Calculated properties

With r2SCAN+U, we obtain for RbCrV2O7 (210) in P2/c, no. 13 (2 O termination above O) a moment within spheres of topmost atoms (Cr) of 2.32 μB.
Calculations on NiSnTeO6 (0001) in P-31c, no. 163 (half a layer of NiTe termination above 3 O) with r2SCAN+U yield a moment within spheres of topmost atoms (Ni) of 1.63 μB.
With r2SCAN meta-GGA, we obtain for NdMnPO (102) in P4/nmm, no. 129 (MnO termination above P) (remark: 4f moments left out) a moment within spheres of topmost atoms (Mn) of 3.92 μB.
With r2SCAN+U, we obtain for Cs3MnF7 (100) in P4/mbm, no. 127 (Cs termination above F) a moment within spheres of topmost atoms (Mn) of 2.49 μB.
With r2SCAN+U, we obtain for barium nickel vanadate (01-12) in R-3, no. 148 (O termination above Ni) a moment within spheres of topmost atoms (Ni) of 1.61 μB.
With r2SCAN meta-GGA, we obtain for the (010) surface of VRh2Zn in Pmmm (ending in half a plane of Rh over Zn) a moment within spheres of topmost atoms (V) of 1.03 μB.
With r2SCAN meta-GGA, we obtain for the (100) surface of Ag4CuF5 in I4/m (ending in F over Ag) a moment within spheres of topmost atoms (Cu) of 0.84 μB.
Calculations on the (01-18) surface of CaVO3 in R-3c (ending in O over CaVO) with r2SCAN meta-GGA yield a moment within spheres of topmost atoms (V) of 0.33 μB.
Calculations on Mn(H2PO4)2·2H2O (011) in P21/c, no. 14 (half a layer of H4O2 termination above O, PO, H, HO, O, half a layer of H4O2 and H) with r2SCAN+U+rVV10 yield a moment within spheres of topmost atoms (Mn) of 4.21 μB.
With r2SCAN+U, we obtain for the (001) surface of Ca2MnTa2O8 in C2/c (ending in half a plane of O over 2 O, O, Ca2MnTa2, O, 2 O, 2 O and 2 O) a moment within spheres of topmost atoms (Mn) of 4.11 μB.
With r2SCAN meta-GGA, we obtain for the (110) surface of TiNb4In in Cmmm (ending in half a plane of In over Nb) a moment within spheres of topmost atoms (Ti) of 0.78 μB.
Calculations on ZnRuO4 (001) in P2/c, no. 13 (O termination above O and ZnRu) with r2SCAN meta-GGA yield a moment within spheres of topmost atoms (Ru) of 0.50 μB.
Calculations on LuRu3O9 (001) in P21/m, no. 11 (half a layer of Ru termination above O) with r2SCAN meta-GGA yield a moment within spheres of topmost atoms (Ru) of 0.19 μB.
With r2SCAN meta-GGA, we obtain for La4Co2Sn5 (001) in C2/m, no. 12 (Sn termination above 2 La) a moment within spheres of topmost atoms (Co) of 1.67 μB.
Calculations on Fe3Ga4 (110) in C2/m, no. 12 (half a layer of Fe termination above half a layer of Fe and Ga) with r2SCAN meta-GGA yield a moment within spheres of topmost atoms (Fe) of 2.79 μB.
Calculations on K2Cu3(SeO3)4 (001) in P-1, no. 2 (Se termination above 2 O) with r2SCAN meta-GGA yield a moment within spheres of topmost atoms (Cu) of 0.64 μB.
With r2SCAN+U, we obtain for Mn2TiO6 (10-10) in P-31m, no. 162 (half a layer of MnO2 termination above half a layer of MnO2 and TiO2) a moment within spheres of topmost atoms (Mn) of 2.38 μB.
With r2SCAN meta-GGA, we obtain for the (110) surface of Gd2Ge2O7 in C2/m (ending in 2 O over Gd) a moment within spheres of topmost atoms (Gd) of 6.82 μB.
With r2SCAN meta-GGA, we obtain for VSn2 (010) in Fddd, no. 70 (Sn termination above V2Sn2) a moment within spheres of topmost atoms (V) of 2.07 μB.
With r2SCAN meta-GGA, we obtain for the (010) surface of Ti3Sn in Cmcm (ending in Sn over Ti) a moment within spheres of topmost atoms (Ti) of 1.30 μB.
Calculations on Na4CoO4 (10-1) in P-1, no. 2 (Na termination above NaO) with r2SCAN+U yield a moment within spheres of topmost atoms (O) of 0.43 μB and a moment within spheres of topmost atoms (Co) of 2.98 μB.
With r2SCAN meta-GGA, we obtain for ScFe6Sn6 (0001) in P6/mmm, no. 191 (half a layer of Sn termination above Sn) a moment within spheres of topmost atoms (Fe) of 2.88 μB.
Calculations on farringtonite-type cobaltous phosphate (001) in P21/c, no. 14 (half a layer of Co termination above O) with r2SCAN+U yield a moment within spheres of topmost atoms (Co) of 2.46 μB.
With r2SCAN+U, we obtain for the (010) surface of SrAg2NiF6 in P21/c (ending in F over F and AgF) a moment within spheres of topmost atoms (Ni) of 1.71 μB.
Calculations on EuAuSb (10-10) in P63/mmc, no. 194 (Au (out of AuSb) termination above Sb (out of AuSb) and 2 Eu) with r2SCAN+rVV10 yield a moment within spheres of topmost atoms (Eu) of 6.87 μB.
Calculations on AgMnS2 (10-1) in C2/m, no. 12 (S termination above AgMn) with r2SCAN meta-GGA yield a moment within spheres of topmost atoms (Mn) of 3.91 μB.
With r2SCAN+U, we obtain for the (001) surface of TaVO4 in P2/c (ending in 2 O over TaV) a moment within spheres of topmost atoms (V) of 1.48 μB.
With r2SCAN meta-GGA, we obtain for nickel (110) (half a layer of Ni termination above Ni) a moment within spheres of topmost atoms (Ni) of 0.85 μB.
With r2SCAN+U, we obtain for iron(II) pyroborate (10-2) in P-1, no. 2 (O termination above O and Fe2B2O) a moment within spheres of topmost atoms (Fe) of 3.34 μB.
Calculations on the (001) surface of NiRe2O8 in C2/m (ending in O over Re) with r2SCAN+U+rVV10 yield a moment within spheres of topmost atoms (Ni) of 1.73 μB.
Calculations on the (1-11) surface of rhodonite (MnSiO3) in P-1 (ending in O (out of MnO2) over Mn (out of MnSiO2), O (out of MnO), Mn (out of MnO), SiO2 (out of MnSiO2), O, MnO (out of MnO2) and MnSiO) with r2SCAN+U yield a moment within spheres of topmost atoms (Mn) of 3.96 μB.
With r2SCAN meta-GGA, we obtain for the (010) surface of Na2Cu2Si4O11 in P-1 (ending in Na over O and Si) a moment within spheres of topmost atoms (Cu) of 0.65 μB.